Calculated properties

## S at the Σ7(321)[-111] symmetric tilt GB in fcc Rh, occupying Rh lattice sites, 1.23 solutes per nm²
r2SCAN results
minimum S-Rh distance: 2.29 angstrom
Bader partial charge on the S solute: -0.35 e
increase in normal expansion over the pure, solute-free grain boundary: -0.01 angstrom